Simulation summary

* TiPtCuZn (F-43m): r2SCAN electrons per atom (filled shells, Zn 3d) 10, band centre from the Fermi level (filled shells, Zn 3d) -7.39 eV
* Cs₂RbAg₂Br₇ (I4/mmm): r2SCAN+rVV10 plasma frequency 2.31 eV, rms Fermi velocity 6.13 ×10⁵ m/s, resistivity times mean free path 56.8 ×10⁻¹⁶ Ω m², lowest plasma frequency 0.23 eV, highest plasma frequency 2.83 eV, resistivity times mean free path along best axis 38.0 ×10⁻¹⁶ Ω m²
* Sc₃PTe₂ (C2/c): r2SCAN volume 23.2 Å³ per atom
* CoRh₃ (Pm-3m): r2SCAN interband ε2 (0.5 eV) 135, interband ε2 (0.75 eV) 85, interband ε2 (1 eV) 84, interband ε2 (1.25 eV) 56, interband ε2 (1.5 eV) 45, interband ε2 (2 eV) 29